DFT results

Formula & System & Method & Remark & Result \\
\hline
CF3CHO adsorbed on Rh(100) & - & r²SCAN+rVV10//rev-vdW-DF2 & the same calculation in rev-vdW-DF2 missed its lab check & adsorption energy (negative if bound) -1.93 eV; formation energy (against H2O(g), CH4(g), HF(g) and H2(g)) 3.24 eV \\
Al(hfac)(CH3)2 adsorbed on Al/Cu-terminated θ-CuAl2(101) & hfac: hexafluoroacetylacetonate & optB88-vdW//rev-vdW-DF2 & the same calculation in rev-vdW-DF2 missed its lab check; some starts fell apart, so it may be short-lived & adsorption energy (negative if bound) -1.98 eV; formation energy (against Al(s), CH4(g), H2O(g), HF(g) and H2(g)) 6.68 eV \\
N2H4 adsorbed on Ru(10-15) in the presence of 1.8 preadsorbed ethylbenzene molecules per nm² & 1.69 nm² cell, PhEt: ethylbenzene & RPBE//rev-vdW-DF2 & the same calculation in rev-vdW-DF2 missed its lab check on clean surfaces & adsorption energy (negative if bound) -0.70 eV \\
H2 adsorbed on bare Pd(111) & coverage 0.95 per nm², intact & RPBE & the same calculation in r2SCAN+rVV10 missed its lab check; at best metastable, as a reacted form is lower in r2SCAN+rVV10 & adsorption energy (negative if bound) -0.02 eV \\
IrCp(CO)2 adsorbed on Ir(111) precovered with 3.7 NH per nm² & 1.61 nm² cell & r²SCAN+rVV10//rev-vdW-DF2 & the same calculation in rev-vdW-DF2 missed its lab check on clean surfaces; an adsorbate's ring lies on the surface, and has nearly left its metal; the layer has a lower arrangement that the search missed; the search may have missed a lower arrangement of the layer & adsorption energy (negative if bound) -3.43 eV; change in adsorption energy from the clean surface (positive if weaker) 0.65 eV \\
EtOH adsorbed on Cu(100), with half a layer of Cl in fourfold hollows (c(2×2)) & coverage 0.99 per nm², intact & r²SCAN+rVV10 & not checked against measurements & adsorption energy (negative if bound) -0.29 eV \\
hexafluoroacetylacetone (enol) adsorbed on GaN(0001), with OH on three in four of the top Ga atoms and H2O on the rest & coverage 0.95 per nm², intact & r²SCAN+rVV10 & not checked against measurements; the slab has an unscreened polarization field; the surface is metastable, as it has a lower form; at best metastable, as a reacted form is lower in r2SCAN+rVV10 & adsorption energy (negative if bound) -0.80 eV \\
atomic N adsorbed on Ge(100)-(2×1), with one SH and one H on each dimer, and every SH on the same side of the row & coverage 0.78 per nm² & RPBE-D3//r²SCAN+rVV10 & not checked against measurements; at best metastable, as a reacted form is lower in r2SCAN+rVV10; a bond of the surface opens & adsorption energy (negative if bound) -3.46 eV; adsorption energy (against half a free N2 molecule) 1.60 eV \\
GaCl3 adsorbed on Si(111), with one H on each top Si atom & coverage 0.87 per nm², intact & HSE06-D3//r²SCAN+rVV10 & not checked against measurements; counts from the monomer, though the vapour can be largely dimers & adsorption energy (negative if bound) -0.72 eV \\
atomic Cl adsorbed on Si-terminated IrSi(011) (axes b < a < c) precovered with 8.9 Cl per nm² & 1.57 nm² cell & r²SCAN+rVV10//rev-vdW-DF2 & the same calculation in rev-vdW-DF2 missed its lab check on clean surfaces & adsorption energy (negative if bound) -2.65 eV; change in adsorption energy from the clean surface (positive if weaker) 1.15 eV \\
MoOF4(ads) on CH3-precovered Mo(110) with a CH3 areal density of 7.1 × 10^14 cm⁻² & 1.12 nm² cell & RPBE//rev-vdW-DF2 & the same calculation in rev-vdW-DF2 missed its lab check on clean surfaces; the layer rearranges into a higher form than its reference, and a lower one may exist & adsorption energy (negative if bound) 0.61 eV \\
CH3F adsorbed on the Al-terminated Ni2Al3(10-11) surface & - & rev-vdW-DF2 & this method missed its lab check & adsorption energy (negative if bound) -0.36 eV; formation energy (against CH4(g), HF(g) and H2(g)) 0.75 eV \\
MgCp2 adsorbed on a free monolayer of WS2 & coverage 0.72 per nm², intact & HSE06-D3//r²SCAN+rVV10 & not checked against measurements & adsorption energy (negative if bound) -0.69 eV \\
Al(N(CH3)2)3 adsorbed on Al/Sc-terminated Al3Sc(111) precovered with 7.9 Br per nm² & 2.03 nm² cell & optB88-vdW//rev-vdW-DF2 & the same calculation in rev-vdW-DF2 missed its lab check on clean surfaces & adsorption energy (negative if bound) -0.97 eV \\
SiH2I2 adsorbate on CoSi2(111) (Si termination) precovered with diisopropylacetamidinate at 1.3 nm⁻² & 1.49 nm² cell, iPr-amd: N,N'-diisopropylacetamidinate & rev-vdW-DF2 & this method missed its lab check on clean surfaces & adsorption energy (negative if bound) -0.54 eV \\
MoO2Cl2 on non-hydrogen-terminated diamond(100)(2×1) with symmetric dimer rows & coverage 0.99 per nm², intact & rev-vdW-DF2//r²SCAN+rVV10 & the same calculation in r2SCAN+rVV10 missed its lab check; partly dissociated, with a bond stretched by over 18% & adsorption energy (negative if bound) -2.60 eV \\